r2SCAN ΔSCF on r2SCAN+rVV10 geometries predicts that a C atom (in C8H17CoN2; bonded to H, N and 2 C; one of 2 alike) of the adsorbed product of the step O-H* + Co(iPr-amd)2 → O-Co(iPr-amd)* + HiPr-amd (iPr-amd = N,N'-diisopropylacetamidinato) on α-cristobalite SiO2(101) with 4.9 single silanols per nm² (coverage 0.61 per nm²) (remark: not checked against measurements; the product may have lower forms) has a C 1s XPS peak shift in binding energy, referenced to C with 4 bonded H neighbours in CH4 vapour of 0.20 eV, an initial-state component of the C 1s binding energy shift with respect to C coordinated by 4 H atoms in gaseous CH4 of 1.99 eV and a C 1s final-state shift (screening part only) vs. C bonded to 4 H in CH4(g) of -1.79 eV.
HSE06 ΔSCF on r2SCAN+rVV10 geometries gives a Br atom (bonded to 2 Hf of the surface) of reacted SiBr4 (split into Br3Si (on Hf and O) and Br (on Hf)) on pristine monoclinic HfO2(-111) (adsorption density 0.76 nm⁻²) (remark: not checked against measurements; other products may be lower) a ΔBE(Br 3d5/2) vs. Br bonded to Si in SiBr4(g) of -2.99 eV.